Simulation summary

Nb₃Rh₂Au (P4/mmm) | r2SCAN | N(EF) with SOC 0.86 per eV per atom
Mg₃VIr₄ (P4/mmm) | r2SCAN | N(EF) with SOC 0.26 per eV per atom | cohesion energy calculated with SO coupling 4.90 eV atom⁻¹
MoCrRuPt (Pmmm) | r2SCAN | N(EF) with SOC 0.72 per eV per atom
Sc₄NiIr₃ (I4/mmm) | r2SCAN | N(EF) with SOC 0.42 per eV per atom | cohesion energy calculated with SO coupling 5.93 eV atom⁻¹
Pu2Pt4GaSi3 (P-4m2) | r2SCAN | N(EF) with SOC 0.72 per eV per atom
PtAu₅Zn₈ (I4̄) | r2SCAN | N(EF) with SOC 0.29 per eV per atom
KNp2Cl8 (P-1) | r²SCAN+rVV10 | N(EF) with SOC 0.55 per eV per atom
EuRhTeO₆ (P3̄1c) | r2SCAN | N(EF) with SOC 0.37 per eV per atom